Calculated properties

1. gaseous NMe2⁻, singlet, anion of: dimethylaminyl radical: ωB97X-D3(BJ) Hirshfeld charge on each CH3 group -0.24 e, Hirshfeld charge on the N atom -0.51 e
2. gaseous CMe4, name: neopentane: ωB97X-D3(BJ) Hirshfeld charge on each CH3 group 0.00 e, Hirshfeld charge on the C atom that bears no H -0.01 e
3. gaseous tmeda⁺, doublet, cation of: tetramethylethylenediamine: ωB97X-D3(BJ) Hirshfeld charge on each CH3 group 0.19 e, Hirshfeld charge on each N atom -0.03 e, Hirshfeld charge on each CH2 group 0.16 e, Hirshfeld spin population on each CH3 group 0.05, Hirshfeld spin population on each N atom 0.30, Hirshfeld spin population on each CH2 group 0.11